1. Zr6TiFe14Co8 in Fm-3m, cubic: DFT (r2SCAN) volumetric mass density 7.70 g/cm3, formation energy with respect to competing phases 57 meV per atom, cohesive energy of the solid 5.07 eV atom⁻¹, DOS(E_F) 1.02 per eV per atom
2. calcium-intercalated graphite (CaC6): DFT (r2SCAN) volumetric mass density 2.57 g/cm3, cohesive energy of the solid 6.89 eV atom⁻¹, DOS(E_F) 0.20 per eV per atom
3. Tl3MnFeS4 in Cmm2, orthorhombic: DFT (r2SCAN) volumetric mass density 6.03 g/cm3, formation energy with respect to competing phases 54 meV per atom, cohesive energy of the solid 3.48 eV atom⁻¹
4. NaTlPbO2 in P21/m, monoclinic: r2SCAN+rVV10 volumetric mass density 8.38 g/cm3, formation energy with respect to competing phases -8 meV per atom, cohesive energy of the solid 3.66 eV atom⁻¹
5. Cu3CoO6 in R-3, rhombohedral: r2SCAN+U volumetric mass density 5.95 g/cm3, formation energy with respect to competing phases 123 meV per atom
6. filled skutterudite BaFe4P12: DFT (r2SCAN) volumetric mass density 4.96 g/cm3, formation energy with respect to competing phases 82 meV per atom, cohesive energy of the solid 4.04 eV atom⁻¹, DOS(E_F) 0.35 per eV per atom
7. NaNdFeWO6 in P21, monoclinic: r2SCAN+U volumetric mass density 6.89 g/cm3, formation energy with respect to competing phases -15 meV per atom
8. SrRhF8 in P-1: DFT (r2SCAN) volumetric mass density 3.77 g/cm3, formation energy with respect to competing phases 59 meV per atom, cohesive energy of the solid 3.64 eV atom⁻¹
9. Y2Pt3Si in P21/c, no spin: DFT (r2SCAN) volumetric mass density 11.38 g/cm3, cohesive energy of the solid 6.26 eV atom⁻¹, DOS(E_F) 0.433 per eV per atom
10. LuBiSe3 in P21/m, monoclinic: r2SCAN+rVV10 volumetric mass density 7.24 g/cm3, formation energy with respect to competing phases 32 meV per atom, cohesive energy of the solid 4.26 eV atom⁻¹
11. Li2Ba in I4/mcm: DFT (r2SCAN) volumetric mass density 2.29 g/cm3, cohesive energy of the solid 1.65 eV atom⁻¹
12. NaNiMn2O6 in Cm, monoclinic: DFT-PBE volumetric mass density 3.88 g/cm3, formation energy with respect to competing phases -14 meV per atom, cohesive energy of the solid 4.76 eV atom⁻¹
13. AgLuS2 in I41md: DFT (r2SCAN) volumetric mass density 6.85 g/cm3, formation energy with respect to competing phases 22 meV per atom, cohesive energy of the solid 4.77 eV atom⁻¹
14. BaNiP2 in Pmma, orthorhombic: DFT (r2SCAN) volumetric mass density 4.47 g/cm3, formation energy with respect to competing phases 62 meV per atom, cohesive energy of the solid 4.24 eV atom⁻¹
15. InAlSb2 in R3m, rhombohedral: DFT (r2SCAN) volumetric mass density 4.97 g/cm3, formation energy with respect to competing phases 17 meV per atom, cohesive energy of the solid 3.01 eV atom⁻¹
16. GdNiIr4 in P-6m2: DFT (r2SCAN) volumetric mass density 16.47 g/cm3, cohesive energy of the solid 6.58 eV atom⁻¹, DOS(E_F) 0.76 per eV per atom
17. FeO(OH)2 in P1, triclinic: r2SCAN+U volumetric mass density 3.70 g/cm3, formation energy with respect to competing phases 169 meV per atom
18. Hf2Fe3Sb2 in R3m, rhombohedral: DFT-PBE volumetric mass density 11.06 g/cm3, cohesive energy of the solid 5.03 eV atom⁻¹
19. LiAlSiS4 in I-4, tetragonal: DFT-PBE volumetric mass density 2.12 g/cm3, cohesive energy of the solid 4.12 eV atom⁻¹
20. Fe3Al2B3O12 in Ia-3d, cubic: r2SCAN+U volumetric mass density 4.58 g/cm3, formation energy with respect to competing phases 97 meV per atom
21. CsK4I5 in Pmma, orthorhombic: DFT (r2SCAN) volumetric mass density 2.73 g/cm3, formation energy with respect to competing phases 65 meV per atom, cohesive energy of the solid 2.70 eV atom⁻¹
22. La2NiZn5 in P21/m, monoclinic: DFT-PBE volumetric mass density 7.03 g/cm3, formation energy with respect to competing phases 24 meV per atom, cohesive energy of the solid 2.70 eV atom⁻¹, DOS(E_F) 0.46 per eV per atom
23. Li5GaO4 in P-4m2: DFT (r2SCAN) volumetric mass density 2.93 g/cm3, formation energy with respect to competing phases 47 meV per atom, cohesive energy of the solid 4.26 eV atom⁻¹
24. IrTeI in P42/mmc, tetragonal: rev-vdW-DF2 volumetric mass density 8.51 g/cm3, formation energy with respect to competing phases 82 meV per atom, DOS(E_F) 0.19 per eV per atom